β-quartz SiO₂ | WC | ΔE relative to P41212: 9.75 meV/atom